HgGeS [P2₁/m] by r²SCAN+rVV10 => mass per unit volume 6.96 g/cm^3, ΔE vs. competing phases 79 meV atom⁻¹, crystal binding energy relative to isolated atoms 2.73 eV per atom